{"compound": "rhombohedral TaNb₅N₆", "space_group": "R32, #155", "method": "SCAN", "remark": "doubtful: it includes the strain energy of another functional's geometry", "ΔE_f [eV per atom]": -1.35}